First-principles data

When Ni1 Sc3 Zn2(101) surface [P4/mmm] (film thickness 12.3 Å) is calculated with HISS, the E_vac − EF is 3.14 eV. We ran WC on Ta(001) surface [Im3̄m] (film thickness 14.8 Å) and found that its E_vac − EF is 3.86 eV. Measurements on it find a work function of 4.15 eV (single crystal, (001) face). We ran PBEsol on Ge1 Nb1 Pt1(112̄0) surface [P6̄m2] (film thickness 6.5 Å) and found that its E_vac − EF is 4.64 eV. We ran v2-sregTM on a (101̄1) thin film of Ir1 Pd2 Sn4 (approximately 11 Å thick, indexed in the ordered unit cell, with Ge on the outermost Sn sites) and found that its E_vac − EF is 4.60 eV. We ran AM05 on Ni1 P1 Sc1(010) surface [Pnma] (film thickness 7.4 Å) and found that its E_vac − EF is 3.61 eV. When Ca1 Cu1 Ga1 Pd1(112̄0) surface [R3m] (film thickness 4.3 Å) is calculated with r²SCAN (remark: doubtful), the E_vac − EF is 3.80 eV. We ran PBEsol on In2 Ni6 Sb1 Sn1(112̄0) surface [P6̄m2] (film thickness 4.1 Å) and found that its E_vac − EF is 4.49 eV. When the (100) surface of ScNi2B2C [I4/mmm] (10.0 Å film) is calculated with r2SCAN+rVV10, the E_vac − EF is 4.54 eV. When the (001) surface of Pt8PdCu2 [C2/m] (11.8 Å film) is calculated with r²SCAN, the E_vac − EF is 5.19 eV. When Ca1 Ir2 Zn4(101) surface [I4/mmm] (film thickness 4.1 Å) is calculated with HSE06, the E_vac − EF is 4.45 eV. We ran HSE06 on the (11-20) surface of Fe7Co [P-6m2] (4.9 Å film) (remark: doubtful) and found that its E_vac − EF is 4.40 eV. We ran r2SCAN+rVV10 on substitutional Bi on the Sn site in a sheet of S4 Sn1 Te1 (substituted fraction x = 1/12) and found that its E_vac − EF is 6.24 eV.